Formula  Space group  System  Functional  Remark  Computed bandgap energy [eV]
lanthanum copper silicide (LaCuSi2)  R-3m, No. 166  -  DFT (PBEsol)  -  0.00
Pd3PtGeSi3  P4mm, No. 99  -  hybrid DFT (HSE06)  -  0.00
titanium manganese rhodium germanide (TiMnRhGe)  F-43m, No. 216  +1.6% (001) biaxial strain  hybrid DFT (HSE06)  -  0.88
lead iron oxide (PbFeO3)  Pm-3m, No. 221  -  PBEsol+DMFT  -  0.00
LuZnGa5 intermetallic  P4/mmm, No. 123  -  HISS  -  0.00
Ba4Te3Se  Pm-3m, No. 221  in the Ba4PoTe3 lattice  optB86b-vdW  -  1.72
BeCdSSe  Pmc21, No. 26  -  SCAN+rVV10  -  2.41
NaLiMg2B2N4  C222, No. 21  -  DD-RSH-CAM  -  4.97
MoFe2GaN  P4/mmm  -  hybrid DFT (HSE06)  doubtful  0.00
Cd2SnO4  Pbam  +2.4% shear strain between [001] and [010]  hybrid DFT (HSE06)  -  2.10
brownmillerite-type Sr2In2O5  -  +1% [001] uniaxial strain  hybrid DFT (HSE06)  -  2.34
MgHfCuZn  F-43m  -  DFT (r2SCAN)  -  0.00